Computed values

rutile tin(IV) oxide, Ga substitutional on Sn paired with a Sb substitutional on Sn, charge +1, spin 1/2, about Cs symmetry, nucleus: Sb with 6 O at 1.97 to 2.01 Å, part of the defect, 4.88 Å from the atom with the most spin by r2SCAN on HSE06 geometries → quadrupole coupling eQVzz/h of ¹²¹Sb 64.0 MHz, net spin on the atom (in its Voronoi cell) 0.000 electrons